Simulation summary

| Compound | Symmetry | System | Theory | Computed minimum direct band gap [eV] |
|---|---|---|---|---|
| CO2-III | Cmce | pressurized to 6 GPa | mBJ | 9.287 |